DFT results

the reaction CH3I* → CH3* + I* on Co/Si-terminated CoSi2(110) by rev-vdW-DF2 (remark: this method missed its lab check) → barrier height from the adsorbed reactant to the transition state 0.86 eV, E_a,app (from the gas-phase reactant) 0.04 eV
fragmentation of adsorbed Al(CH2CHCH2)I2 into AlI2 and CH2CHCH2 adspecies on Al-terminated Ni2Al3(10-11) by RPBE//rev-vdW-DF2 (remark: the barrier may be too low, as DFT didn't follow the whole path) → barrier height from the adsorbed reactant to the transition state 0.73 eV, E_a,app (from the gas-phase reactant) -1.25 eV
WSi2(112) surface reaction SiH2I2* → SiHI2* + H* (tetragonal structure, Si-terminated slab, 14.5 at./nm² of preadsorbed Si), periodic surface cell of 1.24 square nanometres by optB88-vdW//rev-vdW-DF2 (remark: the same calculation in rev-vdW-DF2 missed its lab check on clean surfaces' barriers; the surface itself rearranges; the layer rearranges into a lower form than its reference; an adsorbed state may be short-lived; the search may have missed a lower arrangement of the layer) → barrier height from the adsorbed reactant to the transition state 0.33 eV
the reaction CH2CHCC* → CHCHCC* + H* on Si/Ti-terminated Ti5Si3(0001) by optB88-vdW//rev-vdW-DF2 (remark: the same calculation in rev-vdW-DF2 missed its lab check; the program warned about an electronic state) → barrier height from the adsorbed reactant to the transition state 1.14 eV
the reaction SiBr2* → SiBr* + Br* on Si-terminated NbSi2(10-12) precovered with 15.6 Si per nm², 1.53 nm² cell by RPBE//rev-vdW-DF2 (remark: the surface itself rearranges; an adsorbed state may be short-lived; the layer has a lower arrangement that the search missed; the layer is metastable) → barrier height from the adsorbed reactant to the transition state 0.61 eV
the reaction Mo((CH3)3CN)2(N(CH3)2)2* → Mo((CH3)3CN)2(N(CH3)2)* + N(CH3)2* on Mo(110) precovered with 11.4 Si per nm², 1.75 nm² cell by optB88-vdW//rev-vdW-DF2 (remark: the same calculation in rev-vdW-DF2 missed its lab check on clean surfaces' barriers; the surface itself rearranges) → barrier height from the adsorbed reactant to the transition state 0.71 eV, E_a,app (from the gas-phase reactant) -1.92 eV, ΔE_TS relative to the clean surface (gas-phase reference for both) 2.08 eV
the reaction Al(CH3CH(CH2)CH3)3* → Al(CH3CH(CH2)CH3)2* + CH3CH(CH2)CH3* on Al-terminated RuAl(100) precovered with 1.9 Me-amd per nm², 1.61 nm² cell, Me-amd: N,N'-dimethylacetamidinate by r2SCAN+rVV10//rev-vdW-DF2 (remark: the same calculation in rev-vdW-DF2 missed its lab check on clean surfaces' barriers; the barrier may be far too high, as the path may not begin at the reactant's lowest pose; the saddle has no imaginary mode on a rigid slab) → barrier height from the adsorbed reactant to the transition state 0.80 eV
AlClI3(ads) → AlI3(ads) + Cl(ads) on Al/Cu-terminated η2-CuAl(001) in the b < c < a axis setting by RPBE//rev-vdW-DF2 → barrier height from the adsorbed reactant to the transition state 0.00 eV
the reaction CH3CH* → CH2CH* + H* on Rh(100) by optB88-vdW//rev-vdW-DF2 (remark: the same calculation in rev-vdW-DF2 missed its lab check) → barrier height from the adsorbed reactant to the transition state 0.50 eV
reaction Al(Me-amd)(C2H5)2* → Al(C2H5)2* + Me-amd* on Al/Cu-terminated θ-CuAl2(101), Me-amd: N,N'-dimethylacetamidinate by rev-vdW-DF2 (remark: this method missed its lab check; the top lies below the separated reactants or products) → barrier height from the adsorbed reactant to the transition state 0.16 eV, E_a,app (from the gas-phase reactant) -1.31 eV
reaction Rh(Cp)* → Rh(cyclo[CCHCHCHCH])* + H* on Al/Rh-terminated RhAl(110) precovered with 3.0 Cl per nm², periodic surface cell of 1.01 square nanometres by RPBE//rev-vdW-DF2 → barrier height from the adsorbed reactant to the transition state 1.61 eV, activation barrier for the back reaction starting from separately adsorbed products 0.74 eV
the reaction Ti(C6H6)2* → Ti(C6H6)* + C6H6* on Si-terminated C54-TiSi2(111) precovered with 13.2 H per nm², 1.82 nm² cell by optB88-vdW//rev-vdW-DF2 (remark: the same calculation in rev-vdW-DF2 missed its lab check on clean surfaces' barriers; the surface itself rearranges; the layer rearranges into a lower form than its reference; the layer has a lower arrangement that the search missed; counts from the reactant's rearranged layer; the search may have missed a lower arrangement of the layer; may include a further rebuilding of the surface; DFT didn't follow the whole path; the saddle is mainly another motion than the bond's breaking) → barrier height from the adsorbed reactant to the transition state 0.59 eV
reaction Ni(CH2CHCH2)2* → Ni(CH2CHCH2)* + CH2CHCH2* on Ni-terminated δ-Ni2Si(100) (axes b < a < c) precovered with 4.8 I per nm², periodic surface cell of 1.05 square nanometres by r2SCAN+rVV10//rev-vdW-DF2 (remark: the same calculation in rev-vdW-DF2 missed its lab check on clean surfaces' barriers; close to its periodic image, so may depend on the cell's size; the layer rearranges into a higher form than its reference, and a lower one may exist) → barrier height from the adsorbed reactant to the transition state 0.23 eV
the reaction CoCl2* → CoCl* + Cl* on Co/Si-terminated CoSi(100) precovered with 13.7 Si per nm², 1.17 nm² cell by rev-vdW-DF2 (remark: this method missed its lab check on clean surfaces' barriers; it may split as it lands; the saddle has no imaginary mode on a rigid slab) → barrier height from the adsorbed reactant to the transition state 0.07 eV
fragmentation of adsorbed CH3NCH into CH3N and CH adspecies on Al-terminated NiAl(100) by RPBE//rev-vdW-DF2 → barrier height from the adsorbed reactant to the transition state 1.15 eV
the reaction CH3NCH2* → CH3NCH* + H* on Pt(111) by RPBE//rev-vdW-DF2 → barrier height from the adsorbed reactant to the transition state 0.53 eV, E_a,app (from the gas-phase reactant) 0.07 eV